- Ca6Te5 (C2/m): r²SCAN+rVV10 distance to the next valence band 2.04 eV
- La2MnZnN (P4/mmm): r²SCAN permittivity at 633 nm (ε1) -3.5, permittivity at 633 nm (ε2) 17
- Mg4Rh2GaAl (P-6m2): r²SCAN width of hyperbolic range 0.03 eV, mean interband ε2 from 800 to 2500 nm 19
- La2Pt3Si (Pmm2): r²SCAN shear modulus 25.2 GPa, Young's modulus 70.3 GPa, Poisson ratio 0.39, density 11 g/cm³, hydrostatic bulk modulus 103 GPa, universal anisotropy index 0.69
- Ti3ZnCN (P-3m1): r²SCAN elastic constant (C11) 361 GPa, elastic constant (C12) 84.1 GPa, elastic constant (C13) 81.9 GPa, elastic constant (C33) 274 GPa, elastic constant (C44) 96.7 GPa, elastic constant (C14) -1.4 GPa
- BiSbOS2 (P4/nmm): r²SCAN+rVV10 shifted to the HSE06 gap refractive index at long wavelengths 4.98, electronic permittivity 24.8, birefringence at long wavelengths 2.726, birefringence at 589 nm 0.888, onset of direct absorption at 1 per μm 0.49 eV, calculated onset above band gap 0.00 eV
- Sc5As4S (Immm): r²SCAN (remark: metallic, and in good metals electrons carry most of the heat) electronic thermal conductivity by Wiedemann Franz at 300 K 41 W/(m K), bulk over shear modulus 1.44, longitudinal sound speed 6.25 km/s, transverse sound speed 3.75 km/s, mean sound speed 4.15 km/s, Debye temperature 456 K, minimum lattice thermal conductivity 1.0 W/(m K)
- ordered Ba0.5Sr0.5Mg (Cm): r²SCAN quadrupole coupling size (Sr) 9.38 MHz, highest NQR line (Sr) 1.49 MHz